| Compound | Case | Functional | Remark | Result |
|---|---|---|---|---|
| an O vacancy near the interface of amorphous HfO2 on amorphous InGaZn4O7 | 1.0 Å into the amorphous HfO2 from interface 1, at a site bonded to 2 Hf + 1 Zn | DFT-HSE06 | one site in one model; a charge may be bound only by the small cell; this method missed its lab check | isotropic hyperfine coupling constant A_iso of the 67Zn nucleus with the most spin density, charge state +1 518.5 MHz |
| an O vacancy near the interface of amorphous Al2O3 on amorphous InGaZn4O7 | 2.2 Å into the amorphous InGaZn4O7 from interface 1, at a site bonded to 4 Zn | DFT-HSE06 | one site in one model; this method missed its lab check | isotropic hyperfine coupling constant A_iso of the 67Zn nucleus with the most spin density, charge state +1 183.2 MHz |
| single oxygen vacancy with 2 extra H near the amorphous SiO2/amorphous InGaZnO4 heterointerface (model 2) | at a depth of 1.2 Å in amorphous InGaZnO4 from interface 1 | DFT-HSE06 | one site in one model; the passivant doesn't stay bonded at the defect; this method missed its lab check | isotropic hyperfine coupling constant A_iso of the 67Zn nucleus with the most spin density, charge state +3 435.5 MHz |
| vacant O site near the boundary between non-crystalline Al2O3 and non-crystalline InGaZnO4 | distance to interface 2 = 1.6 Å, in a-InGaZnO4, nearest neighbors 2 × In, 2 × Zn | DFT-HSE06 | one site in one model; this method missed its lab check | isotropic hyperfine coupling constant A_iso of the 67Zn nucleus with the most spin density, charge state +1 588.1 MHz |